## the reaction Sc(MeCp)* + H* → Sc* + MeCpH* on Al/Sc-terminated Al3Sc(111), MeCpH: 1-methylcyclopentadiene
harmonic transition-state theory on rev-vdW-DF2 results
remark: this method missed its lab check on barriers; only an estimate, as no saddle converged
base-10 logarithm of the per-site forward rate constant in s⁻¹ at 200 °C and unit coverages: -17.0
base-10 logarithm of the per-site forward rate constant in s⁻¹ at 300 °C and unit coverages: -12.0
base-10 logarithm of the per-site forward rate constant in s⁻¹ at 400 °C and unit coverages: -8.5
log10 of the reverse rate coefficient in s⁻¹ per surface site at 300 °C, for unit coverages of the reacting species: 7.7

## bixbyite In2O3 (Ia-3), vacancy of In next to a vacancy of O, charge 0, spin 1/2, on the In site with 6 O at a mean 2.19 Å, about C1 symmetry, nucleus: In with 6 O at 2.05 to 2.28 Å, 2.28 Å from the atom with the most spin
r2SCAN on HSE06 geometries results
remark: this charge is never the stable one
local spin population from Voronoi analysis: -0.005 electrons

## Sn on S's site in free-standing monolayer 1T-SnS2
dielectric-dependent range-separated hybrid r2SCAN results
remark: a further charge may be stable
q at EF = E_VBM + Eg/2: 1 e
q_max (stable charge states): 2 e
lower limit of the stable charge-state range: -2 e

## aluminium (Al) (Fm-3m), Ta on Al's site at the coherent twin boundary on (111)
r2SCAN (VASP) results
relaxation volume Ω_rel in the bulk-like region distant from the fault: 1.5 Å³

## gaseous SbI2, name: antimony diiodide
CCSD(T)//ωB97X-D3(BJ) results
remark: not checked against measurements; a ground state's spin is unsure
AEA: 2.12 eV

## nickel (Ni), substitutional Mn dopant (Mn_Ni)
RPBE results
local magnetic moment on the solute atom: 3.2 μB
total magnetization change on defect formation: 2.5 μB

## bare Ru(0001) slab, reaction [C2F3O2]* + Ru(tmm)(CO)3 → [C2F3O2]Ru(tmm)(CO)2* + CO (Ru(tmm)(CO)3 = tricarbonyl(trimethylenemethane)ruthenium) at a full inhibitor layer of CF3COOH (bound by CF3COOH → C2O2F3* + ½ H2; 6.3 per nm²), less one molecule per cell,, 1.57 nm² supercell, gas pressure 10 Pa
transition-state theory on r2SCAN+rVV10 results
remark: not checked against measurements; a higher saddle may lie on the way; an unconfirmed saddle; with estimated vibrations
log₁₀ of the Arrhenius prefactor for the surface reaction starting from the adsorbed state, in s⁻¹, at 250 °C: 12.5
common logarithm of the forward reaction rate coefficient (per second, from the adsorbed state) at 250 °C: -13.0

## an O vacancy with added H near the interface of amorphous Al2O3 on amorphous InGaZn4O7, 0.2 Å into the amorphous InGaZn4O7 from interface 2
HSE06 hybrid DFT results
remark: one site in one model; the passivant doesn't stay bonded at the defect
net spin moment, q = +1: 0.00 μB
nearest-neighbor distance of the H atom, to O, charge state +1: 0.963 Å
partial charge of the hydrogen atom from intrinsic atomic orbitals, charge state +1: 0.40 e